Computed values

Task: estimate the rev-vdW-DF2//r2SCAN+rVV10 result for the etch step CH2F2(g) → CH2F (on 1 N) + F (on 1 Ga) (CH2F2 breaking its C-F bond) on bare (10-10)-oriented GaN substrate (simulation cell of 0.99 nm²) (remark: not checked against measurements).
Answer: activation energy from the adsorbed state 1.25 eV, relative TS energy (separated reactants = 0) 0.72 eV, reverse barrier 3.18 eV and largest energy rise from any state to a later one on the reaction profile (overall barrier) 1.25 eV

Task: estimate the optB88-vdW//r2SCAN+rVV10 result for the reaction PhCOOH → C7H5O2* + H* (by O-H scission, opening one of the surface's Si-N bonds; PhCOOH = benzoic acid) on amorphous Si<sub>3</sub>N<sub>4</sub> with 4.3×10¹⁴ cm⁻² NH<sub>2</sub> and 4.3×10¹⁴ cm⁻² NH (A = 1.16 nm² per cell) (remark: r2SCAN+rVV10 missed its lab check on barriers; its edge-sharing tetrahedra may be unusually reactive; one patch of a glass that a learned potential made; the saddle covers only part of the step; the slab has a lower form).
Answer: activation barrier from the adsorbed state 0.51 eV and E<sub>TS</sub> − E(separated reactants) -0.76 eV

Task: estimate the r2SCAN+rVV10 result for the reaction Si-H* + Hf(MeCp)2Me(OMe) → Si-Hf(MeCp)2Me* + MeOH (Hf(MeCp)2Me(OMe) = methoxo(methyl)bis(methylcyclopentadienyl)hafnium) on Si(100) (2×1) reconstructed surface with every dimer atom capped by one H (A = 1.18 nm² per cell) (remark: this method missed its lab check on barriers; a lower path may exist; the saddle may be that of another motion).
Answer: activation barrier from the adsorbed state 1.42 eV and E<sub>TS</sub> − E(separated reactants) 0.75 eV

Q: What does ωB97M-V//r2SCAN+rVV10 give for the etch step (*NH)2(*O)SiF + HCl(g) → (*NH)(*O)SiClF···*NH2 (HCl adding across the Si-N back bond; NH in place of two of the site's O neighbours) on SiO<sub>2</sub>(101) (α-cristobalite) with a surface hydroxyl density of 4.9 nm⁻² in the form of single silanols (surface area of 1.63 nm² per cell) (remark: r2SCAN+rVV10 missed its lab check on barriers; the saddle covers only part of the step)?
A: The activation energy from the adsorbed state is 0.50 eV, the transition-state energy vs. reactants at infinite separation is 0.23 eV and the reverse barrier is 0.22 eV.

Task: estimate the r2SCAN+rVV10 result for the reaction PH3 → PH2* + H* on amorphous Al<sub>2</sub>O<sub>3</sub> with 7.2×10¹⁴ OH/cm² (A = 1.11 nm² per cell) (remark: this method missed its lab check on barriers; includes a surface proton's move; one patch of a glass that a learned potential made; the slab has a lower form).
Answer: activation barrier from the adsorbed state 2.39 eV

Q: What does optB88-vdW//r2SCAN+rVV10 give for the reaction O-[C3H9Si]* + Hf(OtBu)4 → O-Hf(OtBu)3* + [C3H9Si]OtBu (Hf(OtBu)4 = tetrakis(tert-butoxo)hafnium) at a full inhibitor layer of (dimethylamino)trimethylsilane (bound by SiMe3(NMe2) + H* → SiC3H9* + C2H7N; 2.5 per nm²) on amorphous HfO2 with 6.7 OH per nm² (1.19 nm² cell) (remark: not checked against measurements; crowded by its periodic images; one patch of a glass that a learned potential made)?
A: The activation barrier from the adsorbed state is 2.05 eV.

Task: estimate the optB88-vdW//r2SCAN+rVV10 result for the reaction Hf(NMe2)4 → C8H23HfN4* + H* (by C-H scission; Hf(NMe2)4 = tetrakis(dimethylamido)hafnium) at a full inhibitor layer of CF3COOH (bound by CF3COOH → C2OF3* + O* + ½ H2; 3.4 per nm²), less one molecule per cell, on bare (110) face of tungsten (A = 1.48 nm² per cell) (remark: not checked against measurements; the adsorbed precursor is ionized, so this holds only at about one per cell).
Answer: activation barrier from the adsorbed state 0.26 eV

Task: estimate the r2SCAN+rVV10 result for the etch step (*Ge)2(*SiH)GeH + HF(g) → (*Ge)2(*SiH)GeF + H2(g) (HF replacing H) on Si<sub>0.5</sub>Ge<sub>0.5</sub>(100)-(2×1) with one H per dimer atom (surface area of 1.22 nm² per cell) (remark: this method missed its lab check on barriers; a lower path may exist; one random arrangement of the alloy).
Answer: activation energy from the adsorbed state 1.47 eV, transition-state energy vs. reactants at infinite separation 1.24 eV, reverse activation barrier relative to the adsorbed products 1.68 eV and overall barrier including desorption (largest rise from any state to a later one) 1.47 eV

Task: estimate the RPBE//r2SCAN+rVV10 result for the reaction BuCHCH2 → C6H11* + H* (by C-H scission, on the surface's metal atoms; BuCHCH2 = 1-hexene) on bare (100) face of TiN (A = 1.16 nm² per cell) (remark: r2SCAN+rVV10 missed its lab check on barriers; crowded by its periodic images).
Answer: activation barrier from the adsorbed state 1.38 eV

Task: estimate the HSE06-D3(BJ)//r2SCAN+rVV10 result for the etch step *Ti + *OH + HBr(g) → *Ti-Br + H2O(g) (HBr turning OH into H2O; once the site has reacted with 1 HBr) on pristine anatase TiO<sub>2</sub>(101) (simulation cell of 1.16 nm²) (remark: not checked against measurements; the barrier may be largely the molecule's release from another site).
Answer: activation energy from the adsorbed state 0.58 eV, relative TS energy (separated reactants = 0) -0.22 eV, E<sub>a</sub>,rev (from adsorbed products) 0.60 eV and overall energy barrier (largest increase from any state to a subsequent one, including desorption) 0.71 eV

Task: estimate the rev-vdW-DF2//r2SCAN+rVV10 result for the reaction Mg(C5H5)2(g) → MgC5H5* + C5H5* (dissociative adsorption; MgC5H5 goes to the As atom and C5H5 to the Al atom) at two bonded surface atoms (bare Al and bare As) on bare AlAs(110) (A = 1.36 nm² per surface cell) (remark: r2SCAN+rVV10 missed its lab check on barriers; the saddle covers only part of the step).
Answer: activation energy from the adsorbed state 0.12 eV and saddle-point energy relative to the separated reactants -0.81 eV

Q: What does RPBE//r2SCAN+rVV10 give for the reaction AlEt3 → AlEt2* + Et* (AlEt3 = triethylaluminium) on bare (110) face of molybdenum (A = 1.12 nm² per cell) (remark: r2SCAN+rVV10 missed its lab check on barriers)?
A: The activation barrier from the adsorbed state is 0.13 eV and the E<sub>TS</sub> − E(separated reactants) is -0.32 eV.

Task: estimate the rev-vdW-DF2//r2SCAN+rVV10 result for the reaction CH3O3S* + H2 → MeSO3H + H* at a full inhibitor layer of methanesulfonic acid (bound by MeSO3H → CH3SO3* + ½ H2; 5.4 per nm²) on bare (111) face of copper (A = 1.48 nm² per cell) (remark: r2SCAN+rVV10 missed its lab check on layers' densities and losses).
Answer: activation barrier from the adsorbed state 0.53 eV, E<sub>TS</sub> − E(separated reactants) 0.65 eV, reaction energy from the separated reactants to the adsorbed products -0.34 eV, overall energy change of reaction from isolated reactants to isolated products 0.42 eV and desorption energy of the gaseous by-product 0.77 eV

Task: estimate the rev-vdW-DF2//r2SCAN+rVV10 result for the reaction O-H* + MoO2Cl2 → O-MoO2Cl* + HCl at a full inhibitor layer of aniline (bound by aniline + OH* → C6H6N* + H2O; 2.7 per nm²), less one molecule per cell, on amorphous MoO<sub>3</sub> with 4.1 × 10¹⁴ OH/cm² (model of Mo native oxide) (A = 1.46 nm² per cell) (remark: not checked against measurements; a structure isn't fully relaxed; from a constrained structure, not a true saddle; one patch of a glass that a learned potential made).
Answer: activation barrier from the adsorbed state 0.85 eV

Q: What does HSE06-D3(BJ)//r2SCAN+rVV10 give for the reaction Cl* + H* → HCl(g) (recombinative desorption) at neighbouring atoms of two dimers in one row (Si-Cl and Si-H) on Si(001)-2×1 with H background coverage around the reaction site and one C surface atom at the nearest like site not bonded to that site (A = 2.36 nm² per surface cell) (remark: r2SCAN+rVV10 missed its lab check on barriers; a lower path may exist)?
A: The activation energy E<sub>a</sub> is 2.97 eV, the E<sub>a</sub>,rev (from adsorbed products) is 0.10 eV and the overall energy barrier including desorption (largest rise from any state to a later one) is 3.12 eV.

Q: What does RPBE//r2SCAN+rVV10 give for the reaction Cl* + H* → HCl(g) (recombinative desorption) at two bonded surface atoms (Ge-Cl and Ge-H) on otherwise hydrogen-terminated Ge(110) surface (A = 1.36 nm² per surface cell) (remark: r2SCAN+rVV10 missed its lab check on barriers)?
A: The activation energy E<sub>a</sub> is 1.74 eV, the E<sub>a</sub>,rev (from adsorbed products) is 0.29 eV and the overall energy barrier including desorption (largest rise from any state to a later one) is 1.74 eV.